Computed values

gas-phase dissociative ionization e⁻ + MgCp(SiH3) → MgCp + SiH3⁺ + 2 e⁻ | B2GP-PLYP-D3(BJ)//ωB97X-D3(BJ) (remark: not checked against measurements) | thermochemical threshold Eth(0 K): 10.60 eV